DFT results

compound, space group, system, theory, change in net magnetic moment per vacancy [Bohr magnetons]
weberite-type La3TaO7, Cmcm, neutral La vacancy, r2SCAN meta-GGA, 1
LiCd2GaTe4, I-4, neutral Cd vacancy, r2SCAN+rVV10, 2
monoclinic Ga₂Ti₇O₆, C2/m, point defect V_O⁰, r2SCAN meta-GGA, 0.00
cubic ordered Sr₀.₂₅Ca₀.₇₅O, Pm3̄m, point defect V_O⁰, r2SCAN meta-GGA, 0.00
pyrite-type CdSe₂, -, point defect V_Cd⁰, r2SCAN+rVV10, 0.00
tetragonal AuSn₅Se₄, I4/mmm, point defect V_Se⁰, r2SCAN+rVV10, 0.00
trigonal ordered AgGa₀.₅Al₀.₅O₂, P3̄m1, point defect V_O⁰, HSE06 hybrid DFT, 0.00
spinel ZnAl₂S₄, -, point defect V_S⁰, r2SCAN meta-GGA, 0.00
Sc6Rh2In, Immm, neutral Sc vacancy, r2SCAN meta-GGA, 3.4
cubic LiPt₂, Fd3̄m, point defect V_Pt⁰, r2SCAN meta-GGA, 0.00
monoclinic NaYNiWO₆, P2₁, point defect V_O⁰, r2SCAN meta-GGA, 0.00
trigonal Zr₈Ga₄CN₃, P3̄m1, point defect V_N⁰, r2SCAN meta-GGA, 0.00
trigonal BaLa₄Ti₄O₁₅, P3c1, point defect V_O⁰, r2SCAN meta-GGA, 1.91
Na2CoGeO4, Pmn21, neutral O vacancy, r2SCAN+U, 0.00
trigonal Ta₆CN₂, P3̄1m, point defect V_N⁰, r2SCAN meta-GGA, 0.00
CaRhZn2, Pnma, neutral Zn vacancy, r2SCAN meta-GGA, 0.00